According to r²SCAN+rVV10, As3Br2LiO4 (space group Pc, #7) has a net magnetization of 0.00 μB per atom.
According to r²SCAN, harmonic, rhombohedral perovskite lanthanum gallium oxide has a lowest Γ-point optical phonon frequency (r2SCAN, negative if imaginary) of 37 cm^-1, a highest q = 0 phonon frequency from the analytic part of the r2SCAN dynamical matrix of 719 cm^-1, a DFT (r2SCAN) frequency of the lowest-lying period-doubling lattice mode (imaginary taken as negative) of 65 cm^-1, a frequency of the most unstable phonon mode from r2SCAN (negative, or 0 if all modes are stable) of 0 cm^-1, an ω_max (r2SCAN) of 719 cm^-1 and a mode-averaged phonon frequency ω_avg from the r2SCAN meta-GGA of 313 cm^-1.
According to r²SCAN, O4SbSc (space group Cmmm, #65) has a high-frequency dielectric constant of 4.14, a minimum optical phonon frequency at q = 0 of 125 cm^-1 and a maximum phonon frequency ω_max at Γ (with NAC) of 837 cm^-1.
At the GGA-PBEsol level, Cd8Si25C25 (space group P3m1) (wavelength: 450, thickness: 10) shows a b* of 37, a CIELAB chroma C*ab of 37, a solar-weighted absorptance of a planar surface of 54 %, a luminous transmittance in daylight (10 nm film) of 58 %, a spectral bandwidth of optical hyperbolicity of 0.24 eV and a polarization-dependent reflectance difference (450 nm) of 2 points.